Simulation summary

Q: What does PBEsol give for tetragonal CsLiMgTe$_{2}$ (I$\bar{4}$m2, No. 119) (remark: without LO-TO splitting)?
A: The highest optical phonon frequency at Γ is 311 cm^-1.

Task: estimate the HSE06 result for trigonal Li$_{2}$Nb$_{2}$Se$_{3}$S (P3m1, No. 156) (remark: without LO-TO splitting).
Answer: highest optical phonon frequency at Γ 424 cm^-1

Q: What does PET-MAD-S 1.6 (machine-learned potential) give for AgCuHgGeS4 (I-4) (remark: without LO-TO splitting)?
A: The highest optical phonon frequency at Γ is 348 cm^-1.

Q: What does PBEsol give for rhombohedral BaHfBi$_{2}$ (R$\bar{3}$m, No. 166) (+2% (0001) biaxial strain) (remark: without LO-TO splitting)?
A: The highest optical phonon frequency at Γ is 118 cm^-1.

Task: estimate the LDA result for TaCr2Mn (F-43m) (remark: without LO-TO splitting).
Answer: highest optical phonon frequency at Γ 285 cm^-1

Q: What does r2SCAN+D3(BJ)-ATM give for rhombohedral K$_{3}$AgC$_{4}$N$_{4}$ (R3c, No. 161) (remark: without LO-TO splitting)?
A: The highest optical phonon frequency at Γ is 2156 cm^-1.

Task: estimate the SOGGA result for tetragonal NiCu$_{3}$Al$_{4}$ (P4/mmm, No. 123) (remark: without LO-TO splitting).
Answer: highest optical phonon frequency at Γ 364 cm^-1

Q: What does SOGGA11 give for Li2RhO2F (P-3m1) (remark: without LO-TO splitting)?
A: The highest optical phonon frequency at Γ is 582 cm^-1.

Task: estimate the r2SCAN+D3(BJ) result for rhombohedral MgBi$_{2}$Te$_{4}$ (R$\bar{3}$m, No. 166) (shear strain of +1.2% between the [0001] and [1$\bar{1}$00] directions) (remark: without LO-TO splitting).
Answer: highest optical phonon frequency at Γ 216 cm^-1

Q: What does SevenNet-0 (machine-learned potential) give for Pt2CuZn (Pmm2) (remark: without LO-TO splitting)?
A: The highest optical phonon frequency at Γ is 174 cm^-1.

Task: estimate the r2SCAN+rVV10 result for trigonal Ge$_{3}$SSe$_{5}$ (P3m1, No. 156) (remark: without LO-TO splitting).
Answer: highest optical phonon frequency at Γ 357 cm^-1

Q: What does r²SCAN give for tetragonal In$_{4}$GeBi$_{2}$S (I$\bar{4}$2m, No. 121) (remark: without LO-TO splitting)?
A: The highest optical phonon frequency at Γ is 205 cm^-1.

Q: What does PBEsol give for tetragonal CaPdZnGa$_{2}$ (I$\bar{4}$m2, No. 119) (remark: without LO-TO splitting)?
A: The highest optical phonon frequency at Γ is 220 cm^-1.

Q: What does PET-OMat-S (machine-learned potential) give for rhombohedral Mg$_{2}$Zn$_{3}$SSe$_{4}$ (R3m, No. 160) (-0.8% (10$\bar{1}$0) biaxial strain) (remark: without LO-TO splitting)?
A: The highest optical phonon frequency at Γ is 328 cm^-1.

Task: estimate the PBEsol result for tetragonal MoNbAl$_{2}$ (P4/mmm, No. 123) (remark: without LO-TO splitting).
Answer: highest optical phonon frequency at Γ 346 cm^-1

Q: What does r²SCAN give for orthorhombic BeSiN2 (Pna21) (at 10 GPa) (remark: without LO-TO splitting)?
A: The highest optical phonon frequency at Γ is 987 cm^-1.

Task: estimate the PBEsol result for rhombohedral RbBrF$_{2}$ (R$\bar{3}$m, No. 166) (-2.25% equibiaxial strain in (0001), other strain components zero) (remark: without LO-TO splitting).
Answer: highest optical phonon frequency at Γ 464 cm^-1

Task: estimate the Stillinger-Weber (force field) result for Cd4SSeTe2 (#111) (sheared by +6.75% between the [001] and [100] axes) (remark: without LO-TO splitting).
Answer: highest optical phonon frequency at Γ 339 cm^-1

Q: What does PET-OMat-S (machine-learned potential) give for orthorhombic Ba$_{4}$SiGeO$_{8}$ (Pmn2$_{1}$, No. 31) (remark: without LO-TO splitting)?
A: The highest optical phonon frequency at Γ is 871 cm^-1.

Task: estimate the rigid-ion Morse (force field) result for trigonal Sr$_{3}$Ti$_{2}$ZrO$_{9}$ (P$\bar{3}$m1, No. 164) (remark: without LO-TO splitting).
Answer: highest optical phonon frequency at Γ 899 cm^-1

Task: estimate the PBEsol result for monoclinic BeCuGaS$_{3}$ (Cm, No. 8) (remark: without LO-TO splitting).
Answer: highest optical phonon frequency at Γ 581 cm^-1

Task: estimate the PBEsol result for Ba3Mg4O7 (Immm) (remark: without LO-TO splitting).
Answer: highest optical phonon frequency at Γ 615 cm^-1

Q: What does PBEsol give for CuHf2As3 (P-4m2) (on the lattice of CuHf2Sb3) (remark: without LO-TO splitting)?
A: The highest optical phonon frequency at Γ is 157 cm^-1.

Q: What does rev-vdW-DF2 give for orthorhombic PbO (Pnma, No. 62) (remark: without LO-TO splitting)?
A: The highest optical phonon frequency at Γ is 507 cm^-1.